formula  space group  system  functional  remark  result  lab value
orthorhombic ordered Hf0.5Zr0.5As2  Pmn21  (100) surface, 3.7 Å thick  DFT-PBEsol  -  surface energy σ 1.09 J/m^2  -
alpha-iron  -  (001) surface, 8.5 Å thick  DFT (r2SCAN)  -  average DOS within approximately ±0.2 eV of the Fermi level 0.582 states/eV per atom; near-E_F spin polarization -53.67 %; maximum local spin moment 3.211 μ_B  -
orthorhombic Zr-Ga compound ZrGa2  Cmmm  (010) surface, 6.5 Å thick  DFT (LDA)  -  average DOS within approximately ±0.2 eV of the Fermi level 0.382 states/eV per atom  -
trigonal titanium tantalum aluminum carbide (TiTa3Al2C2)  P3m1  Ge-on-C substitution (next to 6 Ta), on 1 of 8 sublattice sites  r²SCAN+rVV10  doubtful: it includes the strain energy of another functional's geometry  energy of substitution 5.49 eV  -
trigonal platinum(IV) sulfide  P-3m1  -  PBE+D3(BJ)  -  enthalpy of formation -0.46 eV/atom  formation enthalpy -26.64 kcal/mol (298 K)
Ti2CN  R-3m  O substituting for C, 25% O  DFT-PBEsol  -  average DOS within approximately ±0.4 eV of the Fermi level 0.337 states/eV per atom  -
monoclinic Ru-Co-Ni compound RuCo5Ni  Cm  -  SevenNet-l3i5 (machine-learned potential)  -  shear modulus (VRH average) 88.59 GPa; Hill Young's modulus E_H 232.6 GPa  -
orthorhombic PbSiGe6  Amm2  -  GFN1-xTB (tight binding)  -  average DOS within approximately ±0.4 eV of the Fermi level 0.122 states/eV per atom; shear modulus (VRH average) 26.25 GPa; Hill Young's modulus E_H 68.50 GPa; highest phonon frequency at q = 0 for the cell used in the calculation 251.9 1/cm; ν_H 0.304; longitudinal sound velocity v_l (polycrystalline) 4.179 km/s  -